r2SCANh predicts that MoPO₄ (P1̄) has an enthalpy of formation of -2.2 eV/atom.
r2SCAN meta-GGA predicts that rhombohedral BaTa<sub>5</sub>Ni<sub>3</sub> intermetallic (R-3m, no. 166) has an enthalpy of formation of 0.4 eV/atom.
r2SCAN+rVV10 gives orthorhombic SmPtGeBr<sub>7</sub> (Ibam, no. 72) an enthalpy of formation of -1.1 eV/atom.
r2SCAN+U gives triclinic Cu<sub>8</sub>Fe<sub>4</sub>Sc<sub>4</sub>Sn<sub>2</sub>O<sub>21</sub> (P1, no. 1) an enthalpy of formation of -1.9 eV/atom.